According to PBEsol + SOC, Pt has a coupling weighted logarithmic mean phonon energy of 12 meV, a coupling weighted root mean square phonon energy of 13 meV, a lambda times mean square phonon energy of 81 meV², a phonon energy below which half of lambda lies of 12 meV and a highest phonon energy of 24 meV.

At the PBEsol + SOC level, fcc Ir (Fm-3m) shows a coupling weighted logarithmic mean phonon energy of 18 meV, a coupling weighted root mean square phonon energy of 19 meV, a lambda times mean square phonon energy of 140 meV², a phonon energy below which half of lambda lies of 18 meV and a highest phonon energy of 24 meV.